DFT results

r2SCAN gives a (110) slab of Cu4In4PTe7 (F-43m) a surface energy per unit area of 0.4 J m-2. r2SCAN predicts that a (110) slab of YAu3 (I4/mmm) (remark: perhaps lowered by a distortion) has a surface energy per unit area of 1.0 J m-2. r2SCAN predicts that a (001) slab of Sr4ThO2(O2)4 (I4/m) has a surface energy per unit area of 0.6 J m-2. r2SCAN+rVV10 gives the (0001) surface of NaTlSr3O4 (R-3m) a surface energy per unit area of 0.2 J m-2. PBEsol predicts that a (111) slab of Pt2GaO6 (P42/mnm) has a surface energy per unit area of 1.7 J m-2. r2SCAN+U predicts that a (110) slab of spessartine garnet Mn3Al2Si3O12 has a surface energy per unit area of 1.9 J m-2. r2SCAN+rVV10 predicts that a (001) slab of ordered PbMg0.5Zn3.5SnO4 (P1) has a surface energy per unit area of 0.4 J m-2. r2SCAN predicts that a (210) slab of NaBaHfTaO6 (F-43m) has a surface energy per unit area of 1.5 J m-2. r2SCAN gives a (103) slab of NaZn2AlTe4 (I-4) a surface energy per unit area of 0.3 J m-2. PBEsol predicts that a (101) slab of La3Al (I4/mmm) has a surface energy per unit area of 1.1 J m-2. r2SCAN gives a (011) slab of HfTi2N2 (Immm) a surface energy per unit area of 2.3 J m-2. r2SCAN predicts that a (010) slab of Rh2GeSb (Pmc21) has a surface energy per unit area of 1.4 J m-2. r2SCAN predicts that a (101) slab of AuCd16Ge8Si8P31 (P1) has a surface energy per unit area of 0.8 J m-2. r2SCAN gives a (311) slab of tau-boride Ta2Ni21B6 (non-spin-polarized) a surface energy per unit area of 2.8 J m-2. r2SCAN predicts that the (010) surface of InSbO4 (P2/c) has a surface energy per unit area of 1.2 J m-2. r2SCAN predicts that a (210) slab of Sr7NdAl4Ta4O24 (P-43m) has a surface energy per unit area of 1.5 J m-2.